orthorhombic EuTaCrB6 [Imm2, No. 44]
functional: r2SCAN meta-GGA
ΔHf: -0.51 eV atom⁻¹

AuI [P42/ncm]
functional: r2SCAN+D4
ΔHf: -0.05 eV atom⁻¹
experiment: formation enthalpy 0.2 kcal/mol (298 K)

SbSCl [Pm]
functional: r2SCAN+D4
ΔHf: -0.60 eV atom⁻¹

cubic TiFe2Ni [F-43m, No. 216]
functional: r2SCAN meta-GGA
ΔHf: -0.15 eV atom⁻¹

tetragonal Cu2ThN2 [I41/amd, No. 141], non-spin-polarized
functional: r2SCAN+rVV10
ΔHf: -0.70 eV atom⁻¹

SrWO4 [I-42m]
functional: r2SCAN meta-GGA
ΔHf: -2.78 eV atom⁻¹
experiment: SrWO4 (tetragonal, I41/a): formation enthalpy -1639.7 kJ/mol (298 K)

tetragonal Nb2FeSi2 [P4/mbm, No. 127]
functional: r2SCAN meta-GGA
ΔHf: -0.53 eV atom⁻¹

tetragonal dihydrogen monoxide (H2O) [P42nm, No. 102], non-spin-polarized
functional: r2SCAN+rVV10
ΔHf: -1.06 eV atom⁻¹
experiment: H2O (ice, P63/mmc): formation enthalpy -292.72 kJ/mol (298 K)

cubic Li2RuSi [F-43m, No. 216]
functional: r2SCAN meta-GGA
ΔHf: -0.33 eV atom⁻¹

BaZnP2O7 [C2]
functional: r2SCAN meta-GGA
ΔHf: -2.55 eV atom⁻¹

trigonal Li3LuF6 [P-31c, No. 163]
functional: r2SCAN meta-GGA
ΔHf: -3.61 eV atom⁻¹

monoclinic MnGa2 [C2/m, No. 12]
functional: r2SCAN+rVV10
ΔHf: -0.10 eV atom⁻¹

cubic Rb2AgCuF6 [Fm-3m, No. 225]
functional: DFT (PBE)
ΔHf: -1.98 eV atom⁻¹

Cr2VO5 [P-1]
functional: PBE+U
ΔHf: -2.37 eV atom⁻¹

NaOH [Pnma]
functional: r2SCAN meta-GGA
ΔHf: -1.42 eV atom⁻¹
experiment: NaOH (rhombic, Cmcm): formation enthalpy -425 kJ/mol (298 K)

orthorhombic sodium tetrahydridogallate (NaGaH4) [Cmcm, No. 63]
functional: r2SCAN meta-GGA
ΔHf: -0.16 eV atom⁻¹

ZnBeSe2 [Pmc21]
functional: r2SCANh
ΔHf: -0.92 eV atom⁻¹

tetragonal CaZrNi2Sb2 [P-4m2, No. 115]
functional: DFT (PBE)
ΔHf: -0.68 eV atom⁻¹

hexagonal KLiFe2O4 [P-62c, No. 190]
functional: r2SCAN meta-GGA
ΔHf: -1.84 eV atom⁻¹

orthorhombic Cs2Co3S4 [Ibam, No. 72]
functional: r2SCAN+rVV10
ΔHf: -0.86 eV atom⁻¹

Mn3(BF4)2F4 [C2]
functional: r2SCAN+U
ΔHf: -3.00 eV atom⁻¹

cubic KNa2Tl [Fm-3m, No. 225]
functional: r2SCAN meta-GGA
ΔHf: -0.04 eV atom⁻¹

PbLa2I2 [R-3m]
functional: rev-vdW-DF2
ΔHf: -1.16 eV atom⁻¹

beta-manganese(II) pyrovanadate
functional: r2SCAN meta-GGA
ΔHf: -2.42 eV atom⁻¹

orthorhombic K5Cu2Cl8 [Immm, No. 71]
functional: r2SCAN+rVV10
ΔHf: -1.71 eV atom⁻¹

trigonal Cs2Al2Sb2O7 [P-3m1, No. 164]
functional: r2SCAN meta-GGA
ΔHf: -2.27 eV atom⁻¹

Sc2MnCo3 [R-3m]
functional: r2SCAN meta-GGA
ΔHf: -0.28 eV atom⁻¹

Mn3O5 [Cmcm]
functional: r2SCAN+U
ΔHf: -1.90 eV atom⁻¹

rhombohedral Bi2MnTe3I2 [R-3m, No. 166]
functional: r2SCAN+rVV10
ΔHf: -0.46 eV atom⁻¹

perovskite strontium tantalum oxynitride
functional: HSE06 hybrid DFT
ΔHf: -2.44 eV atom⁻¹

monoclinic Rb2Mn3Se4 [Cm, No. 8]
functional: r2SCAN meta-GGA
ΔHf: -1.18 eV atom⁻¹

orthorhombic NaCuSnS3 [Cmcm, No. 63]
functional: r2SCAN+rVV10
ΔHf: -0.64 eV atom⁻¹